{"compound": "SrSnN2", "space_group": "P4/nmm", "system": "at 20 GPa", "method": "TPSS", "calculated smallest direct gap [eV]": 1.294}
{"compound": "TiPdSi4", "space_group": "Amm2", "method": "PBEsol", "density of states within about 0.2 eV of the Fermi level [states/eV per atom]": 0.601}
{"compound": "monoclinic GeSi3", "space_group": "#8", "system": "-3% equibiaxial strain in (001), other strain components zero", "method": "GFN1-xTB (tight binding)", "calculated smallest direct gap [eV]": 0.414}
{"compound": "cubic Rb3Bi", "space_group": "#225", "method": "PBEsol", "volume [Å³ per atom]": 44.3}